[r²SCAN] tetragonal AgBi2CuO2S2 (P-4m2) (remark: has imaginary modes): electronic contribution to the dielectric constant = 10.1, real part of the refractive index = 3.18, birefringence = 0.165, reflectivity below the band gap = 0.272, electronic part of the polarisability (α_el) = 24.4 Å³ per formula unit, highest LO frequency of the IR-active modes = 513 cm-1